DFT results

r²SCAN on HSE06 geometries run on rutile titanium dioxide, Pd substitutional on Ti (PdTi), charge -2, spin 1, about D2h symmetry, nucleus: Ti with 6 O at 1.86 to 2.00 Å, 3.57 Å from the atom with the most spin, mean of 4 alike (remark: hardly checked against measurements for such a metal; much of the isotropic part may be the PAW potential's error; the orbital term is left out, and may be large; in a test radical the isotropic part was over 25% off the all-electron value) finished: isotropic HFCC of titanium-47 = 0.56 MHz